interstitial H near the interface of monoclinic ZrO2(001) on amorphous SiO2 (1.5 Å into the amorphous SiO2 from interface 1, bonded to 1 O at charge +1, bonded to 1 Si at charge -1) was studied in r2SCAN meta-GGA (remark: one site in one model; shallow levels aren't counted; includes a wider rearrangement of the stack; its depth differs with its charge), where its favored charge state at E_F = E_V of monoclinic ZrO₂ equals 1 e and its stable charge state at E_F = E_CBM of monoclinic ZrO₂ equals -1 e.